Computed values

Within RPBE at r2SCAN's lattice, a substitutional chlorine impurity at the carbon site next to a substitutional boron impurity at the silicon site in 4H-CSi (4H, q = -1, C1 defect symmetry) is found to have a mean separation of the defect's boron atom from 3 neighbouring carbon atoms of 1.644 Å.